First-principles data

SrBiSbO6 (space group P312) by r2SCAN+rVV10 => theoretical least direct gap 2.49 eV
Lu<sub>2</sub>Sc<sub>2</sub>GaAl<sub>3</sub>O<sub>12</sub> (space group P-1) by hybrid DFT (HSE06) => theoretical least direct gap 6.92 eV, density 6.63 g/cm³, energy above competing phases 54 meV/atom
LiZnGaSi3S3 (space group P2/m) by hybrid DFT (HSE06) => theoretical least direct gap 1.13 eV
CdAl2SiP4 (space group Cmc21) by hybrid DFT (HSE06) => theoretical least direct gap 1.80 eV, theoretical band gap with spin-orbit coupling 1.75 eV
SrCaCoAlO<sub>5</sub> (space group P2<sub>1</sub>2<sub>1</sub>2<sub>1</sub>) by hybrid DFT (HSE06) => theoretical least direct gap 2.65 eV
TlRe<sub>2</sub>O<sub>8</sub> (space group P-1) by hybrid DFT (HSE06) => theoretical least direct gap 3.32 eV, theoretical band gap with spin-orbit coupling 3.24 eV
TlSr<sub>2</sub>Nb<sub>3</sub>O<sub>10</sub> (space group P4/mmm) by r2SCANh => theoretical least direct gap 3.14 eV, theoretical band gap with spin-orbit coupling 2.73 eV, density 5.84 g/cm³, energy above competing phases 10 meV/atom
Cs<sub>2</sub>Mg<sub>3</sub>S<sub>4</sub> (space group Ibam) by hybrid DFT (HSE06) => theoretical least direct gap 4.57 eV, theoretical band gap with spin-orbit coupling 4.53 eV